Computed values

| Crystal | Method | Static εr |
|---|---|---|
| LiNbO3-type ZnSnO3 | DFT (r2SCAN) | 15.8 |